Within RPBE//rev-vdW-DF2, the reaction AlCpI2* → AlI2* + (Cp)* on Al-terminated Al3Ta(110) is found to have a barrier height from the adsorbed reactant to the transition state of 0.45 eV and a transition-state energy relative to the gas-phase reactant of -0.70 eV.
Within rev-vdW-DF2, the reaction AlH(Cp)* → AlH* + (Cp)* on Al-terminated Al3Ti(110) (remark: this method missed its lab check; the saddle has no imaginary mode on a rigid slab) is found to have a barrier height from the adsorbed reactant to the transition state of 0.62 eV.
Within rev-vdW-DF2, the reaction CCHC* → CHC* + C* on Ir(111) (remark: this method missed its lab check) is found to have a barrier height from the adsorbed reactant to the transition state of 1.20 eV.
Within r²SCAN+rVV10//rev-vdW-DF2, the reaction NiCp2* → Ni(cyclo[CCHCHCHCH])(Cp)* + H* on Ni/Si-terminated NiSi(111) precovered with 2.6 Si per nm² (A = 1.54 nm²) (remark: the same calculation in rev-vdW-DF2 missed its lab check on clean surfaces' barriers) is found to have a barrier height from the adsorbed reactant to the transition state of 1.13 eV, a transition-state energy relative to the gas-phase reactant of -0.36 eV and a difference in gas-referenced transition-state energy between the covered and clean surfaces (covered − clean) of 0.49 eV.
splitting of SiHOC(CH₃)(CHC(CH₃)(O))* on Ni(111) into co-product adsorbates acetylacetonate (acac*) and SiH* (acac: acetylacetonate) was studied in optB88-vdW//rev-vdW-DF2 (remark: the same calculation in rev-vdW-DF2 missed its lab check), where its barrier height from the adsorbed reactant to the transition state equals 0.70 eV.
Within r²SCAN+rVV10//rev-vdW-DF2, the reaction CH3CH2CH2CH* → CH3CH2CH2C* + H* on Ru(10-11) (remark: the same calculation in rev-vdW-DF2 missed its lab check) is found to have a barrier height from the adsorbed reactant to the transition state of 0.16 eV.
the bond scission of adsorbed CH₂ that gives CH* and H* on tungsten (110) was studied in RPBE//rev-vdW-DF2, where its barrier height from the adsorbed reactant to the transition state equals 0.15 eV.
Within optB88-vdW//rev-vdW-DF2, the dissociation of adsorbed CH₃N(CH₃)CH₂C into adsorbed CH₃N(CH₃)CHC and H on the Al/Ni-terminated NiAl(110) surface (remark: the same calculation in rev-vdW-DF2 missed its lab check) is found to have a barrier height from the adsorbed reactant to the transition state of 0.85 eV.